Computed values

Cs₂Sb₂SSe₃ (P1) | DD-PBE0 | computed electronic band gap 2.86 eV
CaNiAsN (P4/nmm) | PET-OMat-S (machine-learned potential) | heat of formation -0.67 eV/atom